compound	space group	method	remark	highest zone-center phonon [cm⁻¹]
HgTiO<sub>3</sub> (mercury titanate)	C2/m	r²SCAN+D4	without LO-TO splitting	757